Within hybrid DFT (HSE06), LaMo2Sn2C (space group P4/mmm) is found to have a density of states within about 0.2 eV of the Fermi level of 0.399 states/eV per atom, a shear modulus (Hill average) of 87.37 GPa, a Young's modulus (Hill average) of 219.2 GPa, an elastic constant C11 of 316.8 GPa, an elastic constant C12 of 78.60 GPa and an elastic constant C13 of 85.75 GPa.

Within DFT (r2SCAN), HgAsP (space group R3m, #160) is found to have a lowest optical phonon at the zone centre (negative if imaginary) of 17.57 cm⁻¹.

Within MS-PBEl, Rh<sub>8</sub>PdPt (space group P4/m, #83) is found to have a formation energy of 0.02 eV/atom.

Within rev-vdW-DF2, LuOI (lutetium oxide iodide) (space group P4/nmm, #129) is found to have a computed smallest direct gap of 3.387 eV.